Computed values

We ran rev-vdW-DF2 on the reaction H2* + F* → HF* + H* on Mo(110) precovered with 8.0 O per nm² (supercell area of 1.12 nm²) (remark: this method missed its lab check on clean surfaces' barriers) and found that its activation energy relative to the separately adsorbed reactants is 0.88 eV and its activation barrier for the back reaction starting from separately adsorbed products is 0.51 eV. When wurtzite GaN with Mg on 8.33% of the cation sites and Hf on 8.33% of the cation sites ((0001) film at 0% biaxial strain, one quasi-random Ga40Mg4Hf4N48 cell, single domain) is calculated with PBEsol (remark: not checked against measurements), the elastic modulus C11 is 305 GPa, the elastic modulus C12 is 128 GPa, the elastic modulus C13 is 102 GPa, the elastic modulus C33 is 304 GPa and the elastic modulus C44 is 81 GPa.